Formula  Symmetry  System  Theory  Remark  V/N [Å³/atom]
intermetallic Mn2Fe3Pt2Ni  Pmm2  at 9 GPa  HSE06  not the ground state; doubtful: it relaxed to a cell whose proportions differ from the given one's by over 8%  13.4